Simulation summary

According to PBEsol on HSE06 geometries, a pair made of a N-on-O substitution and a N-on-O substitution in A-type La2O3 (+1 charge state, S = 1/2, on a 6-fold coordinated O site (mean O–La distance 2.73 Å) and a 4-fold one (mean O–La distance 2.39 Å), near-Cs symmetry) (remark: this charge is never the stable one) has a net spin on all the La atoms of 0.13 electrons, a net spin on all the N atoms of 0.80 electrons and a net spin on all the O atoms of 0.08 electrons.